gaseous RhCp(CO)(N2), name: carbonyl(cyclopentadienyl)(dinitrogen)rhodium / G0W0@ωB97X-D3(BJ)//ωB97X-D3(BJ) (remark: not checked against measurements) / binding energy of occupied level 1 counted down from the HOMO, degenerate levels counted once 7.1 eV / binding energy of occupied level 2 counted down from the HOMO, degenerate levels counted once 8.1 eV / binding energy of occupied level 3 counted down from the HOMO, degenerate levels counted once 8.9 eV / binding energy of occupied level 4 counted down from the HOMO, degenerate levels counted once 9.7 eV / binding energy of occupied level 5 counted down from the HOMO, degenerate levels counted once 9.8 eV / binding energy of occupied level 6 counted down from the HOMO, degenerate levels counted once 10.3 eV
orthorhombic MgZnO$_{2}$ (Pmc2₁) doped with Zr at 3.12% of the Mg sites, i.e. 6.6×10²⁰ Zr per cm³, ordered alloy, periodic dopants in charge state q = 0, undoped lattice parameters from r2SCAN, w/o SOC / TASK on r²SCAN geometries (remark: not checked against measurements) / height of the Fermi level above the conduction band bottom 1.028 eV
the reaction SiH2Br* → SiH2* + Br* on Sc/Si-terminated ScSi(010) (axes c < a < b) / optB88-vdW//rev-vdW-DF2 (remark: the same calculation in rev-vdW-DF2 missed its lab check; a bond is so stretched that an adsorbate may be little more than its pieces; no saddle was found on the path) / E$_{a}$ along the proposed path (from the adsorbed reactant) 0.00 eV
shorted capacitor of tetragonal (P4mm) PbTiO3 (001) between Ru(0001) electrodes, 11 cation planes thick, ending in TiO2, hcp Ru strained to fit the film, abrupt single-domain model / r²SCAN+rVV10 (remark: not checked against measurements) / principal strain ε$_{min}$ of the electrode constrained to the film lattice (negative if compressive) -2.2 % / higher principal epitaxial strain of the electrode on the film (tensile positive) 1.6 %
F_O defect in a-In-Ga-Zn-O with a cation ratio of In:Ga:Zn = 4:2:3 / HSE06 (relaxed in HSE06) (remark: a learned potential made the glass; not checked against measurements; a lower hop is often missed; one hop doesn't show how mobile it is) / SD of the lowest hop barrier over sites, F hopping at charge +1 0.37 eV
perovskite SrZrO3 with 1 Sc for Zr and 1 interstitial H in 8 formula units, lowest arrangement found, stress-free, space group P1, pseudocubic axes a ≤ b ≤ c / PBEsol (remark: not checked against measurements; includes local shifts around the defects) / average Zr polar off-centering along a 0.008 Å / mean Zr polar displacement along the b axis 0.004 Å / mean polar displacement Δ_Zr along c 0.018 Å
reaction HCl* → Cl* + H* on Ni-terminated δ-Ni2Si(100) (axes b < a < c) precovered with 5.7 Cl per nm², simulation cell of 1.05 nm² in the surface plane / RPBE//rev-vdW-DF2 (remark: any barrier to entering the layer is left out) / E$_{a}$,app (from the gas-phase reactant) 0.13 eV
RhCl(PF3)2* → RhCl(PF3)* + PF3* on Rh(100) / harmonic transition-state theory on rev-vdW-DF2 (remark: this method missed its lab check on barriers; it probably has a faster way to split) / log10 of the reverse rate coefficient in s⁻¹ per surface site at 300 °C, for unit coverages of the reacting species 9.7 / reactive sticking coefficient at 300 °C (log10) 0.0
β-Si$_{3}$N$_{4}$(0001) (6.0 NH$_{2}$/nm², 6.0 NH/nm²), N atom (in a molecule with no bond to the surface; bonded to 2 C and W; one of 2 alike) of intact adsorbed W(NtBu)2(NMe2)2, θ = 0.67 nm⁻² / PBEsol ΔSCF on r²SCAN+rVV10 geometries (remark: not checked against measurements) / shift in N 1s binding energy relative to N bonded to 2 C and W in gaseous BTBMW -0.76 eV
complex of WO(CH$_{3}$)$_{3}$F with Al(CH$_{3}$)$_{2}$F formed when WO(CH$_{3}$)$_{2}$F$_{2}$ and Al(CH$_{3}$)$_{3}$ exchange ligands in the gas phase, spin multiplicity 1 / ωB97X-D3(BJ) (ωB97X-V for some structures) / ΔS with respect to the free reactants at 298 K and 1 bar -184.7 J/(mol K)
reaction Ru(CH2CHCH2)2(cod)(g) + 4 chd(g) → Ru(s) + 4 cyclo[CH2CH2CH2CH2CHCH](g) + 7/3 C6H6(g), chd: 1,3-cyclohexadiene, cod: 1,5-cyclooctadiene / optB88-vdW//rev-vdW-DF2 (remark: this method missed its lab check, putting depositions too far uphill) / reaction energy (electronic) -5.01 eV / thermodynamic driving force as ΔG of reaction at 200 °C, each gas at 1 bar -5.85 eV / thermodynamic driving force as ΔG of reaction at 300 °C, each gas at 1 bar -6.03 eV / thermodynamic driving force as ΔG of reaction at 400 °C, each gas at 1 bar -6.21 eV
zirconium at the coincidence-lattice interface of ruthenium (0001) with the nitrogen-terminated (111) face of TiN, 1 solute per 1.01 nm², 16:13 surface unit cell match, twist angle 13.9°, TiN strain 0.3% and 0.3% / r2SCAN (remark: this method missed its lab check; an idealized interface, with no sites tried inside the TiN) / free-surface minus interface segregation energy per solute atom (Rice-Wang, negative = embrittling), with the solute on the Ru fracture surface 1.23 eV / work of separation with solute minus that without, per area (solute on the Ru side of the fracture) 0.19 J/m²
GaN (gallium nitride), arsenic atom occupying a nitrogen lattice site next to a phosphorus atom occupying a nitrogen lattice site, charge +1, spin 1/2, about C1 symmetry, nucleus: Ga with 3 N at 1.92 to 1.93 Å and 1 P at 2.28 Å, 5.04 Å from the atom with the most spin / PBEsol on HSE06 geometries (remark: the isotropic part lacks core polarization) / ⁶⁹Ga isotropic hyperfine coupling 90.0 MHz / ⁶⁹Ga anisotropic hyperfine parameter b (A∥ = a + 2b) 20.6 MHz
(110)-oriented germanium in which every top surface atom carries one H atom, etch step (*Ge)(*GeH)GeF2 + H2O(g) → (*GeH)GeF2(OH) + *GeH (H2O breaking the Ge-Ge back bond; once the site has reacted with 1 HF), periodic slab with a lateral area of 1.36 nm² / r²SCAN+rVV10 (remark: the saddle covers only part of the step; so low a frequency is only rough) / transition-state imaginary frequency ν‡ (lower limit) 107 cm^-1
diamond (C), boron–vacancy pair, total magnetic moment 1 μB for q = 0 and 2 μB for q = -1 / HSE06 / (0/-1) thermodynamic transition level above the valence band edge 1.84 eV / (0/-1) thermodynamic transition level below the conduction band edge 3.45 eV
reaction Mo(PhMe)2* → Mo(cyclo[C(CH2)CHCHCHCHCH])(PhMe)* + H* on Mo(110) precovered with 9.1 CO per nm², simulation cell of 1.75 nm² in the surface plane / harmonic transition-state theory on rev-vdW-DF2 (remark: this method missed its lab check on clean surfaces' barriers; any barrier to entering the layer is left out; may be too fast, as any rise to the separated fragments isn't counted) / log10 of the unblocked reaction probability per gas-surface encounter at 300 °C (no blocking by the layer) 0.0